GaN, Ar_i diffusion, path: the lowest for long-range travel within one plane, charge 0; GGA-PBEsol (remark: not checked against measurements); lowest principal value of the saddle's elastic dipole less the ground state's orientation average (positive if it expands the crystal) -11.7 eV; middle principal value of the saddle's elastic dipole less the ground state's orientation average (positive if it expands the crystal) 7.5 eV; highest principal value of the saddle's elastic dipole less the ground state's orientation average (positive if it expands the crystal) 9.0 eV
methylated a-SiO2 representing SiOCH, with surface densities of 2.8 nm⁻² for Si-CH3 and 1.4 nm⁻² for OH, reaction CoCp(CO)2 → Co(C5H5)(CO)* + CO (CoCp(CO)2 = dicarbonyl(cyclopentadienyl)cobalt), 1.45 nm² of surface per supercell; ωB97M-V//r2SCAN+rVV10 (remark: not checked against measurements; one patch of a glass that a learned potential made; the slab may have a lower form); reaction energy (from the separated reactants to the adsorbed products) 0.91 eV; reaction energy (from the separated reactants to the separated products) 0.99 eV; desorption energy of the gaseous product 0.08 eV
gaseous CrF; ωB97M-V//PBE0-D3(BJ); ground-state spin multiplicity 6
gaseous BHI2, p = 10 Pa, p(N2) = 100 Pa; unimolecular rate theory on ωB97M(2)//PBE0-D3(BJ) (remark: the same calculation in ωB97M-V missed its lab check on main-group rates); log10 of the total one-step unimolecular decomposition rate in s⁻¹ (100 °C) -35.0; log10 of the total one-step unimolecular decomposition rate in s⁻¹ (200 °C) -25.1; log10 of the total one-step unimolecular decomposition rate in s⁻¹ (300 °C) -18.7; log10 of the total one-step unimolecular decomposition rate in s⁻¹ (400 °C) -14.2